Simulation summary

Calculations on Bi1 In2 (#194) with r²SCAN+rVV10 yield a shear modulus of 10.9 GPa, an elastic modulus (E) of 30.2 GPa, a Poisson's ratio of 0.39, a mass density of 8.58 g/cm^3, an inverse volume compressibility of 44.7 GPa and a universal elastic anisotropy index of 2.8.
Calculations on As1 Rh1 Sn1 (#14) with r²SCAN yield an unscreened Drude plasma energy of 3.72 eV, a smallest principal Drude plasma energy ħω_p of 2.74 eV, a first (lowest) plasmon energy of 17.29 eV, an absorptance averaged over the solar spectrum in the opaque limit of 45 %, a VLT (10 nm film) of 24 % and a spectral width of the hyperbolic regime of 0.00 eV.
With r²SCAN, we obtain for VFe2Pd6 (C2/m) a volume per atom of 14.3 Å3/atom.
With r²SCAN, we obtain for Ni5Ge (C2/m) a N(E_F) of 0.90 per eV per atom.
With r²SCAN, we obtain for As2 Cu1 Y1 (#139) a formation energy from the elements of -0.92 eV atom⁻¹.
Calculations on Fe6 Ge1 Zn1 (#187) with r²SCAN yield a nearest-neighbour Fe–Fe distance of 2.48 Å, a nearest-neighbour Fe–Ge distance of 2.58 Å and a nearest-neighbour Fe–Zn distance of 2.58 Å.
Calculations on Br4 Cs1 Ga1 K2 (#63) with HSE yield a calculated minimum direct band gap of 3.73 eV and a calculated band gap with SOC of 3.68 eV.
With r²SCAN, we obtain for double perovskite Ba2LuOsO6 a magnetic moment per atom of 0.00 Bohr magnetons per atom.